formula & system & functional & remark & result \\
\hline
(111)B-oriented InAs with a clean 2×2 surface & reaction InCH3(g) → InCH3* (adsorption of a growth species), 1.92 nm² cell & RPBE//r2SCAN+rVV10 & not checked against measurements; includes a rearrangement of the surface & energy of adsorption (negative when energetically favourable) -0.80 eV \\
one N2 molecule on free-standing monolayer h-BN with a divacancy & - & rev-vdW-DF2 on r2SCAN+rVV10 geometries & r2SCAN+rVV10 missed its lab check on the few such cases measured; the molecule can also react with the sheet & E$_{ads}$ (physisorption, negative = bound) -0.112 eV \\